Computed values

- RuWCN (space group No. 109), on the lattice of TiWCN: r2SCAN+SOC electronic density of states near the Fermi level (within about 0.2 eV) 0.848 states/eV per atom
- Nb-Au compound Nb3Au (space group No. 223): LDA electronic density of states near the Fermi level (within about 0.2 eV) 1.481 states/eV per atom
- Ru2Ga3 (space group I4/mmm), +1.5% uniaxial strain along [100]: PBEsol electronic density of states near the Fermi level (within about 0.2 eV) 0.418 states/eV per atom, strain energy 2.115 meV/atom, applied uniaxial stress (σ > 0 for tension) 3.275 GPa
- Sc-Ag-Cd compound ScAgCd2 (space group No. 225), on the lattice of ScAgZn2: PBEsol electronic density of states near the Fermi level (within about 0.2 eV) 0.344 states/eV per atom, Fermi velocity averaged over the Fermi surface 6.192 10⁵ m/s
- PtAgCu (space group P3m1): r2SCAN+D3(BJ) electronic density of states near the Fermi level (within about 0.2 eV) 0.333 states/eV per atom, Fermi velocity averaged over the Fermi surface 9.016 10⁵ m/s, isotropically averaged Drude plasma energy 7.180 eV, in-plane Drude plasma frequency 7.694 eV, bare c-axis plasma frequency ω_p,c 6.020 eV, ρ × λ (directional average) 8.988 10⁻¹⁶ Ω m²
- Y-Hf-Pt-Zn compound YHfPt4Zn2 (space group No. 187): r²SCAN electronic density of states near the Fermi level (within about 0.2 eV) 0.371 states/eV per atom
- nickel bismuth telluride Ni5BiTe2 (space group No. 139): HISS electronic density of states near the Fermi level (within about 0.2 eV) 0.350 states/eV per atom
- indium gold antimonide InAu2Sb (space group No. 6), +0.75% uniaxial strain along [010]: rev-vdW-DF2 electronic density of states near the Fermi level (within about 0.2 eV) 0.411 states/eV per atom, Fermi velocity averaged over the Fermi surface 8.717 10⁵ m/s, strain energy 0.223 meV/atom, applied uniaxial stress (σ > 0 for tension) 0.317 GPa
- VSSe (space group No. 186): r2SCAN+D3(BJ)+SOC electronic density of states near the Fermi level (within about 0.2 eV) 0.480 states/eV per atom, maximum site-projected spin moment 1.234 μ_B, maximum absolute m_orb over all atomic sites 0.014 μ_B
- Sn2SSe2Te (space group No. 156): rVV10 electronic density of states near the Fermi level (within about 0.2 eV) 0.302 states/eV per atom
- LaMn2AlGaGe (space group P4mm): PBEsol electronic density of states near the Fermi level (within about 0.2 eV) 0.759 states/eV per atom, spin polarisation near the Fermi level -54.50 %, maximum site-projected spin moment 0.924 μ_B
- Mg2Pd3Sb (space group P-3m1), -2.4% biaxial strain in the (0001) plane: vdW-DF electronic density of states near the Fermi level (within about 0.2 eV) 0.348 states/eV per atom, strain energy 10.66 meV/atom, mean in-plane normal stress in the tension-positive convention -3.889 GPa
- AlGeS2 (space group No. 166): AM05 electronic density of states near the Fermi level (within about 0.2 eV) 0.208 states/eV per atom, Fermi velocity averaged over the Fermi surface 7.101 10⁵ m/s
- V6TaMo (space group P4/mmm): HSE06 electronic density of states near the Fermi level (within about 0.2 eV) 1.194 states/eV per atom
- In3BN2P2 (space group No. 115), +1.5% biaxial strain in the (001) plane, other dimensions held: TM electronic density of states near the Fermi level (within about 0.2 eV) 0.117 states/eV per atom, strain energy 5.111 meV/atom, mean in-plane normal stress in the tension-positive convention 3.437 GPa
- Sr-Hg-Ga compound SrHg3Ga (space group No. 107), +1.5% uniaxial strain along [100], other dimensions held: HSEsol electronic density of states near the Fermi level (within about 0.2 eV) 0.368 states/eV per atom, strain energy 1.565 meV/atom, applied uniaxial stress (σ > 0 for tension) 1.249 GPa
- Mg2Sc6CO (space group No. 225): PBEsol electronic density of states near the Fermi level (within about 0.2 eV) 1.127 states/eV per atom, Voigt–Reuss–Hill shear modulus 51.13 GPa, aggregate Young's modulus Y (VRH) 128.5 GPa, elastic modulus C11 129.9 GPa, elastic modulus C12 67.22 GPa, elastic modulus C44 70.95 GPa
- hafnium tungsten nitride Hf2WN3 (space group No. 71), on the lattice of Hf2CrN3: PBEsol electronic density of states near the Fermi level (within about 0.2 eV) 0.355 states/eV per atom
- Pt-Cu-Ga compound Pt2CuGa (space group No. 123): AM05 electronic density of states near the Fermi level (within about 0.2 eV) 0.197 states/eV per atom, Fermi velocity averaged over the Fermi surface 5.180 10⁵ m/s
- Cd6Si2N (space group Fm-3m): BLYP electronic density of states near the Fermi level (within about 0.2 eV) 0.370 states/eV per atom
- Hf-Pd-Zn compound HfPd5Zn (space group No. 123), on the lattice of NbPd5Zn: HSE06 electronic density of states near the Fermi level (within about 0.2 eV) 0.282 states/eV per atom
- Ba-Pt-In compound BaPt2In2 (space group No. 139), at 3 GPa: HISS electronic density of states near the Fermi level (within about 0.2 eV) 0.449 states/eV per atom
- Ir-Zn compound IrZn6 (space group No. 225): HSE06 electronic density of states near the Fermi level (within about 0.2 eV) 0.218 states/eV per atom
- Sc2SbBi (space group No. 194): PBEsol electronic density of states near the Fermi level (within about 0.2 eV) 0.239 states/eV per atom, Voigt–Reuss–Hill shear modulus 35.40 GPa, aggregate Young's modulus Y (VRH) 90.51 GPa, elastic modulus C11 98.58 GPa, elastic modulus C12 46.35 GPa, elastic modulus C13 54.75 GPa